- BaSrTa2O6 (space group Amm2): r²SCAN (remark: doubtful: it includes the strain energy of another functional's geometry) formation enthalpy -3.0 eV per atom
- MnFePd3Pt3 (space group Amm2): PET-OMat-S (machine-learned potential) formation enthalpy -0.2 eV per atom
- NiFeReTi (space group P4mm): LDA formation enthalpy -0.1 eV per atom
- ZnSiO3 (space group Cm): SevenNet-l3i5+D3(BJ) (machine-learned potential) formation enthalpy -2.0 eV per atom [observed: ZnSiO3 (phase not stated): formation enthalpy = -1260 kJ/mol (298 K)]